Computed values

| Compound | Case | Method | Remark | Result |
|---|---|---|---|---|
| perfect crystal of L12 Al3Sc | strained along the (111) normal at 0 K, transverse cell clamped, shear-free, in the smallest cell so no slip can occur | DFT (r2SCAN) | - | mean transverse (lateral) stress at maximum normal stress, positive in tension 3.6 GPa |
| Σ = 5 (210) symmetric tilt boundary about [001] in fcc copper decorated with substitutional sulfur | S boundary coverage Γ = 1/(0.14 nm²), extension normal to the boundary at 0 K with the in-plane lattice clamped, bicrystal with 30 sites, least width 3.6 Å and 12 Å between adjacent boundaries | DFT (r2SCAN) | less sure, as a step didn't converge; a rearranged structure's, as it gave way in part first, so it may depend much on the loading steps | mean transverse (lateral) stress at maximum normal stress, positive in tension 7.3 GPa; boundary-plane shear stress at maximum normal stress 0.0 GPa |